Computed values

PET-MAD-S 1.6 (machine-learned potential) run on Cd3Hg3S2Te4 (Pm, #6), selenium substituting for tellurium (site 2 of 4), 1 in 8 finished: energy of substitution = -0.2 eV
HSE06 run on Sc6P2As3Sb (C2/m, #12) finished: ΔEf = -1.5 eV/atom
r2SCAN run on IrCoGe2 (iridium cobalt germanide) (Fm-3m, #225), (110)-oriented surface, 4.2 Å film finished: net magnetization = 0.4 μ_B/atom
r2SCAN run on NaBa4CuC2O10 (I-42m), neutral O interstitial, 36-atom cell, from the pure elements finished: defect formation energy = 1.0 eV
PBEsol run on Ba3SrCu2Si4O14 (Cm, #8) finished: aggregate compressional wave velocity VP = 5.660 km/s, speed of sound (shear waves, polycrystal) = 3.003 km/s, ΘD (elastic) = 407.9 K
HSE06 run on Ba2Sc2Sb2P (100) surface (I4/mmm, #139), 4.9 Å film (remark: doubtful: it includes the strain energy of another functional's geometry) finished: E_surf = 0.6 J/m2
GFN1-xTB (tight binding) run on AlGa7P4As4 (P-1, #2) (remark: doubtful: it includes the strain energy of another functional's geometry) finished: mixing enthalpy with respect to C2/m Al2PAs and C2/m Ga2PAs = -20.36 meV atom⁻¹
PBEsol run on Ga3P2As (P63mc, #186), indium substituting for gallium (next to 1 As and 3 P), 1 in 24 finished: energy of substitution = 0.5 eV
PBEsol run on CdInPS (R3m), (11-20) surface, 8.3 Å film finished: valence band maximum below the vacuum level = 5.6 eV
PBEsol run on Y-Ni-Zn compound YNi2Zn4, film, in (100) orientation,, about 10 Å thick (on the ordered crystal's own axes) finished: average DOS within approximately ±0.2 eV of the Fermi level = 0.561 states/eV per atom
HISS run on W-Ir-Rh compound WIrRh2 (Amm2, #38), neutral rhodium-on-tungsten antisite (site 1 of 2), 32-atom cell finished: average DOS within approximately ±0.4 eV of the Fermi level = 0.529 states/eV per atom
PET-OMat-S (machine-learned potential) run on Ir-Zn compound Ir3Zn (Imm2, #44), (100)-oriented surface, 6.8 Å film finished: E_surf = 2.4 J/m2
SevenNet-l3i5 (machine-learned potential) run on Mg4VO5 (magnesium vanadium oxide) (I4/m, #87), (001)-oriented surface, 6.4 Å film (remark: not the ground state) finished: E_surf = 0.8 J/m2
HSE06 run on CaPdAs2 (calcium palladium arsenide) (Cmcm, #63), (001)-oriented surface, 4.6 Å film finished: average DOS within approximately ±0.2 eV of the Fermi level = 0.382 states/eV per atom
PET-MAD-S 1.6 (machine-learned potential) run on KHgTlTe (potassium mercury thallium telluride) (F-43m, #216), (110)-oriented surface, 8.5 Å film (remark: doubtful: the cells may differ in a second way, such as a distortion that only some of them made, so their differences needn't come from the stated change) finished: E_surf = 0.2 J/m2
HSE03 run on MgYPdAg (F-43m) finished: theoretical energy band gap = 0.0 eV
HSE12s run on FeBi2SnO6 (iron bismuth tin oxide) (P21/c, #14), (010)-oriented surface, 6.0 Å film finished: valence band maximum below the vacuum level = 5.9 eV
HSE06 run on HfV2Ga4 (I4/mmm), neutral Hf vacancy, 28-atom cell finished: average DOS within approximately ±0.4 eV of the Fermi level = 0.339 states/eV per atom
rMS-RPBEl run on Sc-Hf-Cu-Ga compound ScHfCuGa (F-43m, #216) finished: net magnetization = 0.0 μ_B/atom
LDA run on Hf-Zr-Al compound HfZrAl4 (F-43m, #216), scandium substituting for zirconium, 1 in 4 (remark: doubtful: it includes the strain energy of another functional's geometry) finished: energy of substitution = 0.2 eV
r2SCAN run on Ta3NbC2N2 (P3m1, #156), neutral nitrogen vacancy (next to 4 Ta), 32-atom cell finished: average outward breathing displacement of the defect's nearest neighbours = -0.073 Å, max. displacement of host atoms = 0.276 Å
r2SCAN run on Y6Se2S3 (C2/m, #12) finished: average DOS within approximately ±0.4 eV of the Fermi level = 0.573 states/eV per atom
AM05 run on Hf-Ni-Zn compound HfNi3Zn2 (P-3m1, #164), indium substituting for zinc (next to 3 Hf, 8 Ni and 3 Zn), 1 in 12 (remark: doubtful: it includes the strain energy of another functional's geometry) finished: energy of substitution = 0.3 eV
PBEsol+DMFT run on Ti-Hg compound TiHg, film, in (101) orientation,, about 14 Å thick, with Cd for the outermost Hg finished: maximum PM-phase persistent d-shell moment = 0.922 μB, largest instantaneous d-shell magnetic moment = 1.937 μB, quasiparticle mass enhancement = 1.701
HSE06 run on Pd-Au-In-Sn compound PdAu3In3Sn3 (P3m1, #156), (11-20)-oriented surface, 4.4 Å film finished: average DOS within approximately ±0.2 eV of the Fermi level = 0.406 states/eV per atom
GAM run on ScNiSi3 (Cmmm), neutral Si vacancy (site 3 of 3), 50-atom cell, from the pure elements (remark: doubtful: it includes the strain energy of another functional's geometry) finished: defect formation energy = 2.3 eV
r2SCAN run on V-Co compound V5Co8 (R-3m, #166), (10-11)-oriented surface, 3.9 Å film (remark: doubtful) finished: net magnetization = 0.6 μ_B/atom
MACE-MPA-0 (machine-learned potential) run on LaYO4 (lanthanum yttrium oxide) (Cm, #8), (010)-oriented surface, 7.9 Å film finished: E_surf = 1.0 J/m2
r2SCAN run on hcp Mg (P63/mmc, #194), substitutional silver, 1 in 36 finished: average of the 12 shortest interatomic distances from the doping site = 3.095 Å, relative change in volume per atom = -1.496 %
HSE06 run on Ta-V-Ru compound Ta2VRu5 (Pbam, #55), titanium substituting for vanadium, 1 in 4 finished: energy of substitution = -0.6 eV
r2SCAN run on half-Heusler ScNiSb (F-43m), (110) surface, 12.8 Å film finished: avg. NN distance rNN = 2.565 Å, distance between the top and bottom atomic planes of the slab = 11.02 Å, shortest interatomic distance = 2.423 Å
r2SCAN run on TiVInC (titanium vanadium indium carbide) (P-3m1, #164), neutral carbon vacancy (next to 6 V), 32-atom cell finished: average outward breathing displacement of the defect's nearest neighbours = -0.101 Å, max. displacement of host atoms = 0.103 Å